Calculated properties

Within HSE, an oxygen monovacancy adjacent to yttrium-site silicon (V(O)–Si(Y)) in C-type yttrium(III) oxide (charge 0, spin 1/2, on the Y site with 6 O at a mean 2.28 Å, about C1 symmetry, nucleus: Y with 5 O at 2.21 to 2.32 Å, 3.22 Å from the atom with the most spin) (remark: this charge is never the stable one; the isotropic part lacks core polarization) is found to have a ⁸⁹Y isotropic hyperfine coupling constant of 4.38 MHz and a ⁸⁹Y uniaxial hyperfine constant (A∥ − a_iso)/2 of -1.72 MHz.